Computed values

Within DD-r2SCAN, Zn substituting for Ga complexed with the O vacancy in β-gallium sesquioxide in C2/m (most stable configuration of each charge state) (remark: not checked against measurements) is found to have a relaxation volume of the defect with charge +1, electron chemical potential at the VBM of 4.1 Å³, a trace of the relaxation volume tensor for q = +1, E_F at the CBM of 11.3 Å³, a change in formation energy per unit tensile biaxial strain in the (001) plane for charge state +1 with the Fermi level at the valence band maximum of -53 meV/% and a strain derivative of the defect formation energy under uniaxial tension along [100], charge state +1, Fermi level at the VBM of 28 meV/%.